Simulation summary

* GaN (space group P6_3mc, hexagonal), Sn_N at the (11-20) prismatic stacking fault, 1/2[1-101] shift, net charge -1 in units of the elementary charge: PBEsol on r²SCAN geometries (remark: not checked against measurements) segregation energy (on the site nearest the fault plane, negative if bound) -1.379 eV